L12 CrPt3 (Pm-3m), (311) surface, 5.8 Å film
functional: PBEsol
electronic DOS in a window of about ±0.2 eV centered on the Fermi energy: 1.218 states/eV per atom
spin polarisation in the vicinity of the Fermi level: 45.95 %

Hf3Ir2RhAl3 (P-62m), (10-10) surface, 12.4 Å film
functional: r²SCAN
electronic DOS in a window of about ±0.2 eV centered on the Fermi energy: 0.589 states/eV per atom

Zr4PtCu (I422), (100) surface, 10.0 Å film
functional: HSE06
electronic DOS in a window of about ±0.2 eV centered on the Fermi energy: 0.940 states/eV per atom

IrCo4Ag3 (11-20) surface (P3m1, no. 156), 4.0 Å film
functional: HSE06
electronic DOS in a window of about ±0.2 eV centered on the Fermi energy: 0.232 states/eV per atom
maximum local spin moment: 2.262 μ_B

MoPt4 (I4/m, no. 87)
functional: r2SCAN+SOC
electronic DOS in a window of about ±0.2 eV centered on the Fermi energy: 0.811 states/eV per atom

MgTa4Rh5 (P4/mmm), (101) surface, 11.4 Å film
functional: r2SCAN+SOC
electronic DOS in a window of about ±0.2 eV centered on the Fermi energy: 0.696 states/eV per atom

VRuGa (I4mm), (110) surface, 10.6 Å film
functional: r2SCAN+SOC
electronic DOS in a window of about ±0.2 eV centered on the Fermi energy: 0.690 states/eV per atom

MgPdAu6 (100) surface (I4/mmm, no. 139), 8.0 Å film
functional: PBEsol
electronic DOS in a window of about ±0.2 eV centered on the Fermi energy: 0.325 states/eV per atom

Hf4TaN4 (001) surface (I4/m, no. 87), 9.1 Å film
functional: PBEsol
electronic DOS in a window of about ±0.2 eV centered on the Fermi energy: 0.325 states/eV per atom

AuCu3 (I4/mmm, no. 139)
functional: HSE06
electronic DOS in a window of about ±0.2 eV centered on the Fermi energy: 0.224 states/eV per atom
average Fermi velocity: 13.16 10⁵ m/s

YPd2Sn (10-10) surface (P63/mmc, no. 194), 11.8 Å film
functional: HISS
electronic DOS in a window of about ±0.2 eV centered on the Fermi energy: 0.365 states/eV per atom

Mg3La3Au2In (10-10) surface (P-62m, no. 189), 19.6 Å film
functional: r²SCAN
electronic DOS in a window of about ±0.2 eV centered on the Fermi energy: 0.745 states/eV per atom

ScHfN2 (11-20) surface (R-3m, no. 166), 7.9 Å film
functional: r²SCAN
electronic DOS in a window of about ±0.2 eV centered on the Fermi energy: 0.447 states/eV per atom

VCu2, (101) film, about 10 Å thick ({331} on the underlying cubic axes), with Au for the outermost Cu
functional: PBEsol
electronic DOS in a window of about ±0.2 eV centered on the Fermi energy: 0.940 states/eV per atom
spin polarisation in the vicinity of the Fermi level: -0.04 %
maximum local spin moment: 0.433 μ_B

MgRh2Zn2, thin film exposing the (100) face, about 14 Å thick (on the ordered crystal's own axes), with Al for the outermost Zn
functional: vdW-DF3-opt1
electronic DOS in a window of about ±0.2 eV centered on the Fermi energy: 0.366 states/eV per atom

U2Ni2In (P4/mbm, no. 127)
functional: PBEsol
electronic DOS in a window of about ±0.2 eV centered on the Fermi energy: 2.388 states/eV per atom
spin polarisation in the vicinity of the Fermi level: 69.44 %
maximum local spin moment: 1.025 μ_B

Hf2AgZn2 (100) surface (P4/mbm, no. 127), 10.0 Å film
functional: r2SCAN+rVV10
electronic DOS in a window of about ±0.2 eV centered on the Fermi energy: 0.741 states/eV per atom

Ag3Cu (11-20) surface (P-6m2, no. 187), 8.4 Å film
functional: HSE06
electronic DOS in a window of about ±0.2 eV centered on the Fermi energy: 0.216 states/eV per atom

Pd4Au5, thin film exposing the (001) face, about 12 Å thick ({100} on the underlying cubic axes), with Cu for the outermost Au
functional: HSE06
electronic DOS in a window of about ±0.2 eV centered on the Fermi energy: 0.315 states/eV per atom

MnCo3 (100) surface (I4/mmm, no. 139), 3.5 Å film
functional: HSE06
electronic DOS in a window of about ±0.2 eV centered on the Fermi energy: 0.189 states/eV per atom
spin polarisation in the vicinity of the Fermi level: 67.04 %
maximum local spin moment: 4.225 μ_B

TmFe2Si2 (I4/mmm, no. 139)
functional: MS-B86bl
electronic DOS in a window of about ±0.2 eV centered on the Fermi energy: 1.442 states/eV per atom
spin polarisation in the vicinity of the Fermi level: -74.70 %
maximum local spin moment: 1.564 μ_B

Hf2GaN (R-3m), (11-20) surface, 9.5 Å film
functional: PBEsol
electronic DOS in a window of about ±0.2 eV centered on the Fermi energy: 0.401 states/eV per atom

La3Pt4Ge2 (010) surface (C2/m, no. 12), 8.6 Å film
functional: HSE06
electronic DOS in a window of about ±0.2 eV centered on the Fermi energy: 0.545 states/eV per atom

Pt2AgCu4 (R3m), (11-20) surface, 5.4 Å film
functional: BEEF-vdW
electronic DOS in a window of about ±0.2 eV centered on the Fermi energy: 0.394 states/eV per atom

Au8Ag3, (100) film, about 13 Å thick ({510} on the underlying cubic axes), with Cu for the outermost Au
functional: PBEsol
electronic DOS in a window of about ±0.2 eV centered on the Fermi energy: 0.268 states/eV per atom

TiPdZn2 (110) surface (F-43m, no. 216), 8.6 Å film
functional: PBEsol
electronic DOS in a window of about ±0.2 eV centered on the Fermi energy: 0.652 states/eV per atom

Mg4Rh2PtAu (10-10) surface (R-3m, no. 166), 6.4 Å film
functional: PBEsol
electronic DOS in a window of about ±0.2 eV centered on the Fermi energy: 0.418 states/eV per atom

CeOsSi3 (I4mm), (100) surface, 10.4 Å film
functional: r²SCAN
electronic DOS in a window of about ±0.2 eV centered on the Fermi energy: 0.930 states/eV per atom

PrCu2Ge2 (I4/mmm)
functional: HSEsol
electronic DOS in a window of about ±0.2 eV centered on the Fermi energy: 0.212 states/eV per atom
spin polarisation in the vicinity of the Fermi level: -1.91 %
maximum local spin moment: 2.016 μ_B
experiment: ordered moment = 2.53 μB (for Pr)

Cs2TaBr6 (P-3m1), (0001) surface, 18.8 Å film
functional: r2SCAN+SOC
electronic DOS in a window of about ±0.2 eV centered on the Fermi energy: 0.980 states/eV per atom

V2RhPt3 (110) surface (Pmm2, no. 25), 6.6 Å film
functional: r²SCAN
electronic DOS in a window of about ±0.2 eV centered on the Fermi energy: 0.971 states/eV per atom

Ti2MoCu (110) surface (Fm-3m, no. 225), 8.7 Å film
functional: TM
electronic DOS in a window of about ±0.2 eV centered on the Fermi energy: 1.001 states/eV per atom